Computed values

[r2SCAN+rVV10 shifted to the HSE06 gap] triclinic C₁₀H₁₂O₂ (space group P1̄, triclinic): refractive index at 589 nm (at 43° from c) = 1.56, refractive index at 589 nm (at 41° from a) = 1.64, refractive index at 589 nm (at 12° from b) = 1.73